Crystal, Symmetry, Functional, Formation energy [eV per atom]
Sr2AlSn3, Cm, r2SCAN, -0.47
MgNi5Al6 intermetallic, "Cmmm, orthorhombic", r2SCAN, -0.50
Ni7AlSn2As2, I4/mmm, r2SCAN, -0.26
Eu2BiNbO6 (europium bismuth niobium oxide), "C2/m, monoclinic", r2SCAN, -2.66